Computed values

Hf<sub>2</sub>ZrFe<sub>9</sub> (space group R-3m, no. 166) was studied in r2SCAN, where its average Bader volume of Hf equals 14.3 Å3, its average Bader volume of Zr equals 14.5 Å3 and its average Bader volume of Fe equals 13.9 Å3.
Within r2SCAN+rVV10, C<sub>6</sub>H<sub>20</sub>Cl<sub>4</sub>N<sub>4</sub> (space group C2/m, no. 12) is found to have an average Bader volume of C of 8.3 Å3, an average Bader volume of H of 3.7 Å3, an average Bader volume of N of 13.2 Å3 and an average Bader volume of Cl of 32.6 Å3.
CuNiFeTe<sub>3</sub> (space group P2<sub>1</sub>/m, no. 11) was studied in r2SCAN+rVV10, where its average Bader volume of Cu equals 13.8 Å3, its average Bader volume of Ni equals 12.2 Å3, its average Bader volume of Fe equals 12.0 Å3 and its average Bader volume of Te equals 31.8 Å3.
Within r2SCAN+U, perovskite HoCoO<sub>3</sub> is found to have an average Bader volume of Ho of 12.0 Å3, an average Bader volume of Co of 7.1 Å3 and an average Bader volume of O of 10.5 Å3.
Within r2SCAN, CaPdZn (space group Pnma, no. 62) is found to have an average Bader volume of Ca of 14.0 Å3, an average Bader volume of Pd of 27.3 Å3 and an average Bader volume of Zn of 18.6 Å3.
Within r2SCAN+rVV10, C<sub>14</sub>H<sub>10</sub>Li<sub>2</sub>O<sub>6</sub> (space group P2<sub>1</sub>/c, no. 14) is found to have an average Bader volume of Li of 3.0 Å3, an average Bader volume of H of 4.6 Å3, an average Bader volume of C of 9.6 Å3 and an average Bader volume of O of 17.8 Å3.
Within r2SCAN+rVV10, Ra<sub>4</sub>PbSe<sub>5</sub> (space group I4, no. 79) is found to have an average Bader volume of Ra of 33.0 Å3, an average Bader volume of Pb of 30.2 Å3 and an average Bader volume of Se of 42.8 Å3.
Within r2SCAN, BaCrCoP2 (space group I-4m2) is found to have an average Bader volume of Ba of 25.6 Å3, an average Bader volume of Cr of 11.2 Å3, an average Bader volume of Co of 12.9 Å3 and an average Bader volume of P of 23.3 Å3.
Within r2SCAN, YCo<sub>2</sub>Ga<sub>3</sub> (space group P6/mmm, no. 191) is found to have an average Bader volume of Y of 15.7 Å3, an average Bader volume of Co of 14.4 Å3 and an average Bader volume of Ga of 16.2 Å3.
Within r2SCAN+rVV10, Cs<sub>2</sub>U<sub>2</sub>PuTe<sub>6</sub> (space group C2/m, no. 12) is found to have an average Bader volume of Cs of 40.9 Å3, an average Bader volume of U of 23.6 Å3, an average Bader volume of Pu of 23.6 Å3 and an average Bader volume of Te of 49.5 Å3.
La8CuIn2 (space group C2/m) was studied in r2SCAN, where its average Bader volume of La equals 30.4 Å3, its average Bader volume of Cu equals 28.8 Å3 and its average Bader volume of In equals 39.1 Å3.
Within r2SCAN, Ba<sub>2</sub>Pd<sub>6</sub>ZnP (space group R-3m, no. 166) is found to have an average Bader volume of Ba of 26.5 Å3, an average Bader volume of Pd of 21.3 Å3, an average Bader volume of Zn of 15.3 Å3 and an average Bader volume of P of 15.2 Å3.
Within r2SCAN, Ga<sub>4</sub>GeS<sub>7</sub> (space group Pc, no. 7) is found to have an average Bader volume of Ga of 12.5 Å3, an average Bader volume of Ge of 24.7 Å3 and an average Bader volume of S of 28.5 Å3.
TiSnS<sub>2</sub> (space group R-3m, no. 166) was studied in r2SCAN, where its average Bader volume of Ti equals 8.9 Å3, its average Bader volume of Sn equals 28.4 Å3 and its average Bader volume of S equals 23.8 Å3.
Within r2SCAN, TiFe<sub>2</sub>Pd<sub>9</sub> (space group P4/mmm, no. 123) is found to have an average Bader volume of Ti of 9.5 Å3, an average Bader volume of Fe of 10.9 Å3 and an average Bader volume of Pd of 15.9 Å3.
Within r2SCAN, Mg3Zn5Ga2 (space group C2/c) is found to have an average Bader volume of Mg of 7.5 Å3, an average Bader volume of Zn of 21.1 Å3 and an average Bader volume of Ga of 22.1 Å3.
LaPt2In2 (space group P21/m) was studied in r2SCAN, where its average Bader volume of La equals 20.9 Å3, its average Bader volume of Pt equals 24.4 Å3 and its average Bader volume of In equals 19.1 Å3.
Within r2SCAN, Sr2Au4ZnAl3 (space group P-4m2) is found to have an average Bader volume of Sr of 18.8 Å3, an average Bader volume of Au of 32.3 Å3, an average Bader volume of Zn of 15.9 Å3 and an average Bader volume of Al of 10.1 Å3.
HfZr2Ni4As4 (space group Pm) was studied in r2SCAN, where its average Bader volume of Hf equals 13.6 Å3, its average Bader volume of Zr equals 13.7 Å3, its average Bader volume of Ni equals 13.1 Å3 and its average Bader volume of As equals 20.7 Å3.
Within r2SCAN, PtAgAu<sub>4</sub> (space group Cmmm, no. 65) is found to have an average Bader volume of Pt of 17.8 Å3, an average Bader volume of Ag of 14.5 Å3 and an average Bader volume of Au of 17.5 Å3.
Ba3ScNb2O9 (space group P-3m1) was studied in r2SCAN, where its average Bader volume of Ba equals 21.6 Å3, its average Bader volume of Sc equals 8.4 Å3, its average Bader volume of Nb equals 9.3 Å3 and its average Bader volume of O equals 13.0 Å3.
Sc<sub>5</sub>Zr<sub>5</sub>Bi<sub>6</sub> (space group Amm2, no. 38) was studied in r2SCAN, where its average Bader volume of Sc equals 14.9 Å3, its average Bader volume of Zr equals 19.3 Å3 and its average Bader volume of Bi equals 36.1 Å3.
In<sub>2</sub>GaF<sub>5</sub> (space group I4mm, no. 107) was studied in r2SCAN+rVV10, where its average Bader volume of In equals 29.6 Å3, its average Bader volume of Ga equals 7.8 Å3 and its average Bader volume of F equals 15.7 Å3.
Zr<sub>5</sub>TiZn<sub>3</sub> (space group P6<sub>3</sub>/mcm, no. 193) was studied in r2SCAN, where its average Bader volume of Zr equals 18.4 Å3, its average Bader volume of Ti equals 16.2 Å3 and its average Bader volume of Zn equals 22.6 Å3.
CaFeBN (space group P4/nmm, no. 129) was studied in r2SCAN, where its average Bader volume of Ca equals 11.5 Å3, its average Bader volume of Fe equals 13.0 Å3, its average Bader volume of B equals 7.7 Å3 and its average Bader volume of N equals 16.3 Å3.
Within r2SCAN, Na<sub>4</sub>AgPd<sub>3</sub>O<sub>8</sub> (space group C2/m, no. 12) is found to have an average Bader volume of Na of 8.0 Å3, an average Bader volume of Ag of 16.9 Å3, an average Bader volume of Pd of 13.2 Å3 and an average Bader volume of O of 12.8 Å3.
C14 Laves phase HfCr<sub>2</sub> was studied in r2SCAN, where its average Bader volume of Hf equals 14.5 Å3 and its average Bader volume of Cr equals 15.2 Å3.
Within r2SCAN+rVV10, Na<sub>2</sub>Ga<sub>2</sub>TeSe<sub>3</sub> (space group C2, no. 5) is found to have an average Bader volume of Na of 10.7 Å3, an average Bader volume of Ga of 15.2 Å3, an average Bader volume of Te of 48.6 Å3 and an average Bader volume of Se of 39.5 Å3.
Within r2SCAN, MgCoSi (space group Pnma) is found to have an average Bader volume of Mg of 5.5 Å3, an average Bader volume of Co of 16.5 Å3 and an average Bader volume of Si of 19.1 Å3.
Within r2SCAN, Ni<sub>8</sub>Pt<sub>2</sub>Zn (space group C2/m, no. 12) is found to have an average Bader volume of Ni of 10.7 Å3, an average Bader volume of Pt of 16.2 Å3 and an average Bader volume of Zn of 10.7 Å3.
Within r2SCAN+rVV10, Al<sub>2</sub>BiP (space group I-42d, no. 122) is found to have an average Bader volume of Al of 8.8 Å3, an average Bader volume of Bi of 46.7 Å3 and an average Bader volume of P of 37.1 Å3.
K3MoO4F (space group Pnma) was studied in r2SCAN, where its average Bader volume of K equals 20.1 Å3, its average Bader volume of Mo equals 11.9 Å3, its average Bader volume of O equals 21.0 Å3 and its average Bader volume of F equals 15.8 Å3.